According to HISS, interstitial O near the interface of amorphous ZrO2 on amorphous Al2O3 (2.7 Å into the amorphous Al2O3 from interface 1, bonded to 1 Al + 1 O at charge +2, bonded to 2 Al + 1 Zr at charge -2, Fermi level at the VBM of amorphous ZrO2, against O2 molecules) (remark: one site in one model; its depth differs with its charge; not checked against measurements) has a defect formation energy in charge state -2 of 5.76 eV.
At the PW6B95-D3(BJ)//ωB97X-D3(BJ) level, gaseous Ni(SiClF2)Cl shows a S–T gap (E_triplet − E_singlet) of 17.1 kJ/mol.
According to LAK on r²SCAN geometries, an O atom (bonded to 3 Ga; 3.62 Å from the defect) at an O vacancy holding one H (charge -1; as H on metal; the missing O was bonded to 3 Ga; nearest metals Ga at 1.7 Å, Ga at 1.9 Å, Ga at 2.1 Å, Ga at 3.1 Å and Ga at 3.3 Å) in glassy Ga2O3 (remark: such values missed their lab check; a learned potential made the glass; metals trap two of the electrons; includes a lasting rearrangement of the glass) has a ¹⁷O NMR quadrupolar coupling parameter C_Q of 5.35 MHz.
At the r²SCAN with a full core hole level, an O atom (neighbours In at 2.07 Å (which has 5 O), In at 2.10 Å (6 O), In at 2.17 Å (6 O), In at 2.38 Å (6 O)) in a-In-Zn-O (cation ratio In:Zn = 5:1) (melt-quench model no. 4, without defects, 1 eV smearing, energy calibration from the experimental ZnO peak position) (remark: such values missed their lab check; a learned potential made the glass) shows an O K-edge absorption onset at a cross section of 0.25 Mb of 531.59 eV, an O K-edge XAS intensity-weighted average energy (IWAE, 528–548 eV) of 538.47 eV, a location of the 1st of 3 maxima in the O K-edge absorption cross-section of 533.2 eV, a photon energy of O K-edge absorption peak 2 of 3 of 535.8 eV and a hν at O K-edge XAS peak 3 of 3 of 539.4 eV.